DFT results

formula; system; method; remark; result
amorphous Al2O3 with 7.2 OH/nm²; inhibitor layer of FC6H4NH2 (bound by FC6H4NH2 + OH* → C6H5NF* + H2O), surface cell area 1.11 nm²; rev-vdW-DF2//r²SCAN+rVV10; "r2SCAN+rVV10 missed its lab check on layers' densities and losses; one patch of a glass that a learned potential made; the full layer is unfavourable at 200 °C and 100 Pa; the slab has a lower form"; saturation coverage (until sites run out or further molecules gain over 0.5 eV less than the first) 3.6 molecules per nm²
bare Cu(111); inhibitor layer of HCOOH (bound by HCOOH → CHO2* + ½ H2), 1.48 nm² cell; optB88-vdW//r²SCAN+rVV10; r2SCAN+rVV10 missed its lab check on layers' densities and losses; saturation coverage (until sites run out or further molecules gain over 0.5 eV less than the first) 6.7 molecules per nm²
amorphous SiO2 with 4.1 OH/nm²; inhibitor layer of hexanethiol (bound by HexSH + OH* → C6H13S* + H2O), surface cell area 1.45 nm²; HSE06-D3(BJ)//r²SCAN+rVV10; "r2SCAN+rVV10 missed its lab check on layers' densities and losses; one patch of a glass that a learned potential made; the full layer is unfavourable at 200 °C and 100 Pa; the slab has a lower form; this layer may not form"; saturation coverage (until sites run out or further molecules gain over 0.7 eV less than the first) 3.4 molecules per nm²
amorphous HfO2 with 6.7 OH/nm²; inhibitor layer of trichloro(propyl)silane (bound by Si(nPr)Cl3 + H* → SiC3H7Cl2* + HCl), surface cell area 1.19 nm²; r²SCAN+rVV10; "this method missed its lab check on layers' densities and losses; one patch of a glass that a learned potential made"; saturation coverage (until sites run out or further molecules gain over 0.8 eV less than the first) 2.5 molecules per nm²
bare Mo(110); inhibitor layer of pyrrole (bound by pyrrole → C4H4N* + ½ H2), 1.54 nm² cell; optB88-vdW//r²SCAN+rVV10; "r2SCAN+rVV10 missed its lab check on layers' densities and losses; the full layer is unfavourable at 200 °C and 100 Pa"; saturation coverage (until sites run out or further molecules gain over 2.0 eV less than the first) 5.2 molecules per nm²